| formula | symmetry | case | expt. | theory | calculated band-gap energy [eV] |
|---|---|---|---|---|---|
| pyrite-type PtP2 | Pa-3 | - | - | HSE06@PBE | 1.67 |
| rock-salt TiN | - | uniaxial [111] strain of +1.5%, laterally clamped | unstrained TiN (rock-salt (B1), Fm-3m): band gap 0 eV (a metal, no gap) | DFT (LDA) | 0.00 |
| WMoTe4 | P-6m2 | +1% biaxial strain in the (0001) plane | - | GW (G0W0 from PBE) | 1.04 |
| tetragonal SnFe2V | I4/mmm, no. 139 | biaxial ε∥ = +1.5%, (100) plane | - | DFT-PBE | 0.00 |
| orthorhombic SnSi2O6 | C222, no. 21 | at 7.5 gigapascals | - | DFT-r2SCAN | 4.05 |
| trigonal ScGaBN3 | P3m1, no. 156 | keeping the GaAlBN3 lattice | - | DFT-PBE | 2.49 |
| rhombohedral GeSb2Te4 | R-3m, no. 166 | - | - | DFT-HSE06 | 0.00 |
| rhombohedral Cd3MgS4 | R3m, no. 160 | +0.8% [0001] uniaxial strain | - | DFT-PBE | 1.59 |